| crystal | symmetry | case | method | remark | result |
|---|---|---|---|---|---|
| (101)-oriented alpha-cristobalite SiO2 with 4.9 Q3 Si-OH surface sites per nm² | - | band of the Si-O stretch of OH bonded to Si (one mode per cell) at the reacting site after the step Hf-O-H* + Hf(NMe2)4 → Hf-O-Hf(NMe2)3* + HNMe2 (earlier: HfCl4 binds at O-H and loses Cl as HCl, then H2O replaces the grafted group's Cl with OH, releasing HCl (three times)), simulation cell of 1.6 nm² | rev-vdW-DF2 | such values missed their lab check in r2SCAN+rVV10; the product may have lower forms | harmonic vibrational wavenumber ν̃ 968 cm⁻¹ |
| uncovered (111) face of iridium | - | band of the symmetric Ru-O stretch of O bonded to Ir and Ru (one mode per cell) at the reacting site after the step RuO4 → RuO3* + O*, simulation cell of 1.0 nm² | r2SCAN+rVV10 | such values missed their lab check in r2SCAN+rVV10; the product may have lower forms | harmonic vibrational wavenumber ν̃ 701 cm⁻¹ |
| amorphous Si3N4 with 4.3 NH2 and 4.3 NH per nm² | - | band of the antisymmetric N-H stretch of NH2 bonded to Si (the higher in wavenumber of 2 such; one mode per cell) at the reacting site before the step N-H* + Hf(NMe2)4 → N-Hf(NMe2)3* + HNMe2, 1.2 nm² cell | DFT (PBEsol) | such values missed their lab check in r2SCAN+rVV10; one small patch, and a learned potential made the glass | harmonic vibrational wavenumber ν̃ 3507 cm⁻¹ |
| α-GaN | - | B–B defect pair (BGa–BGa), charge +1, C1 symmetry, local vibrational mode: the 10th highest of 13 found about its light atoms, in a phonon gap | DFT (r2SCAN) | its lab check passed, but had no case like this; further local modes may be missing | ω_harm 421 cm⁻¹; vibrational frequency in the harmonic approximation with boron-10 substituted for both of the defect's boron-11 atoms 425 cm⁻¹ |
| zinc-blende GaP | - | O–vacancy defect pair (OP–VGa), charge -2, C3v symmetry, local vibrational mode: the highest of 2, 2-fold degenerate | PBEsol at r2SCAN's lattice | the cell may be too small | harmonic vibrational frequency (64-site supercell, single k-point) 425 cm⁻¹ |
| bare amorphous InGaZnO4 | - | band of the symmetric C-H stretch of CH3 bonded to Ga (one mode per cell) at the reacting site before the step AlMe2* → AlMe* + Me* (earlier: AlMe3 monomer dissociates at its bond to Me), 1.2 nm² cell | DFT (PBEsol) | such values missed their lab check in r2SCAN+rVV10; one small patch, and a learned potential made the glass | harmonic vibrational wavenumber ν̃ 2967 cm⁻¹ |
| clean Si(111) surface in its 2×2 reconstruction with adatoms | - | band of the symmetric As-H stretch of AsH2 bonded to Si (one mode per cell) at the reacting site after the step AsH3(g) → AsH2* + H* (at an adatom and the nearest rest atom (bare Si and bare Si)), simulation cell of 1.5 nm² | DFT (PBEsol) | the product may have lower forms | harmonic vibrational wavenumber ν̃ 2099 cm⁻¹ |
| diamond(111) with 1 ML of H (one on each surface C atom) | - | band of the umbrella of CH3 bonded to N (mixed with the antisymmetric deformation of CH3 bonded to N; 6 modes per cell) at the reacting site after the step C-H* + Hf(NMe2)4 → C-Hf(NMe2)3* + HNMe2, simulation cell of 0.9 nm² | DFT (PBEsol) | the product may have lower forms | harmonic vibrational frequency (intensity-weighted average) 1371 cm⁻¹ |
| wurtzite ZnO | - | Cu–Si defect pair (CuZn–SiZn), charge +1, C1 symmetry, local vibrational mode: the 2nd highest of 6 | HSE06 at r2SCAN's lattice | its lab check passed, but had no case like this | ω_harm 835 cm⁻¹ |
| hydroxylated α-Al2O3(0001) slab bearing 15.3 bridging OH per square nanometer of surface | - | band of the bend of OH bonded to two Al (mixed with the bend of OH bonded to two Al and Mo; the 2nd highest in wavenumber of 3 such; 5 modes per cell) at the reacting site after the step O-H* + O-MoF5* → (O)2MoF4* + HF (earlier: MoF6 binds at O-H and loses F as HF), simulation cell of 1.4 nm² | rev-vdW-DF2 | such values missed their lab check in r2SCAN+rVV10; the product may have lower forms | harmonic vibrational frequency (intensity-weighted average) 916 cm⁻¹ |
| cubic InP | F-43m | Be–O defect pair (BeIn–OP), charge 0, C3v symmetry, local vibrational mode: the 7th highest of 8, 2-fold degenerate, in a phonon gap | DFT (r2SCAN) | its lab check passed, but had no case like this | ω_harm 229 cm⁻¹ |
| molybdenite (MoS2) | P6_3/mmc | Ti–H defect pair (Ti(Mo)–H(i)), 2H polytype, at the measured lattice, charge -1, Cs symmetry, local vibrational mode: the 2nd highest of 3, a bend or wag of H across its bond to S | DFT (r2SCAN) | the structure may be metastable in r2SCAN | ω_harm 573 cm⁻¹; harmonic LVM frequency with S-34 replacing one S-32 atom located 1.35 Å from the defect's H atom 570 cm⁻¹ |
| uncovered (111) face of copper | - | band of the antisymmetric Ru-C stretch of CH bonded to two C and Ru (2 modes per cell) at the reacting site after the step RuCp2 → Ru(C5H5)* + C5H5*, simulation cell of 0.9 nm² | rev-vdW-DF2 | such values missed their lab check in r2SCAN+rVV10; the product may have lower forms | harmonic vibrational frequency (intensity-weighted average) 381 cm⁻¹ |
| bixbyite In2O3 | - | interstitial F (F(i)), charge -1, C3 symmetry, local vibrational mode: the highest of 2, mostly of atoms other than the defect's F, 2-fold degenerate | PBEsol at r2SCAN's lattice | its lab check passed, but had no case like this; may lie within the host's longitudinal optical band | harmonic vibrational frequency (80-site supercell, single k-point) 649 cm⁻¹ |
| bare Ru(0001) | - | band of the antisymmetric deformation of CH3 bonded to N (mixed with the umbrella of CH3 bonded to N; the higher in wavenumber of 2 such; 16 modes per cell) at the reacting site after the step Ta(NMe2)5 → Ta(NMe2)4* + NMe2*, 1.0 nm² cell | rev-vdW-DF2 | such values missed their lab check in r2SCAN+rVV10; the product may have lower forms | harmonic vibrational frequency (intensity-weighted average) 1439 cm⁻¹ |
| (110) face of GaAs whose topmost Ga atoms each carry one OH and whose topmost As atoms each carry one H | - | band of the O-H stretch of hydrogen-bonded OH bonded to Ga (one mode per cell) at the reacting site after the step O-H* + MoO2Cl2 → O-MoO2Cl* + HCl, simulation cell of 1.4 nm² | DFT (PBEsol) | the product may have lower forms | harmonic vibrational wavenumber ν̃ 3434 cm⁻¹ |